First-principles data

Task: estimate the ωB97M-V//ωB97X-D3(BJ) result for electron-impact ion-pair formation from gas-phase WO₂Cl giving WOCl⁺ and O⁻ (remark: not checked against measurements).
Answer: thermochemical threshold at 0 K 14.05 eV

Task: estimate the LAK on r²SCAN geometries result for an O atom (bonded to 1 In, 1 Ga and 2 Zn; 3.02 Å from the defect) at interstitial H (charge -1; as H on metal; nearest metals Zn at 1.6 Å, Zn at 1.7 Å, Zn at 2.5 Å, Zn at 2.9 Å and Zn at 3.1 Å) in low-density a-InGaZnO₄ model with ρ = 5.53 g·cm⁻³ (remark: such values missed their lab check; a learned potential made the glass; usually not the lowest form at this charge; includes a lasting rearrangement of the glass).
Answer: nuclear quadrupole coupling constant C_Q of ¹⁷O 1.62 MHz

Q: What does transition-state theory on optB88-vdW//r²SCAN+rVV10 give for the reaction [C2H5O]* + Ru(EtCp)(dmpd) → dmpd* + [C2H5O]Ru(EtCp) (Ru(EtCp)(dmpd) = (2,4-dimethylpentadienyl)(ethylcyclopentadienyl)ruthenium) at a full inhibitor layer of ethanol (bound by EtOH → C2H5O* + ½ H2; 6.7 per nm²) on bare TiN(100) (1.78 nm² cell, gas at 10 Pa) (remark: not checked against measurements; from a constrained structure, not a true saddle; its electronic state is in doubt; with estimated vibrations)?
A: The log10 of the forward rate constant from the adsorbed state (s⁻¹) at 250 °C is -48.5.

Task: estimate the B2GP-PLYP-D3(BJ)//ωB97X-D3(BJ) result for the gas-phase dissociation VO(NH2)3 → VO(NH2)2 + NH2 (remark: not checked against measurements).
Answer: ΔE_diss(0 K) 3.46 eV

Task: estimate the RPBE//r²SCAN+rVV10 result for the reaction C (second layer) + Ge (top layer) → C (top layer) + Ge (second layer) (direct exchange between the top two layers; the two bonded atoms swap places directly, with no adatom or vacancy to help) on clean (001) surface of germanium with 2×1 periodicity (2.56 nm² simulation cell) (remark: not checked against measurements).
Answer: reaction energy, E(products) − E(reactants) 0.04 eV

Q: What does PBE0-D3(BJ) give for gaseous RhCp(C2H4)2?
A: The shortest Rh-C bond length (center to ligand) is 2.106 Å, the d_max(Rh-C), center to ligand is 2.271 Å, the q(Rh) of the central atom, IAO is 0.76 e and the net Bader charge on the Rh center is 0.51 e.

Task: estimate the ωB97M-V//ωB97X-D3(BJ) result for the gas-phase dissociation Ti(NMe2)4⁻ → Ti(NMe2)3⁻ + NMe2 (remark: not checked against measurements; a ground state's spin is unsure).
Answer: reaction energy for dissociation at 0 K 3.76 eV

Task: estimate the r²SCAN-D4//ωB97X-D3(BJ) result for the gas-phase DEA channel Co(CO)(NO)(OH₂) + e⁻ → Co(CO)(OH₂) + NO⁻ (remark: not checked against measurements).
Answer: thermochemical threshold at 0 K 1.97 eV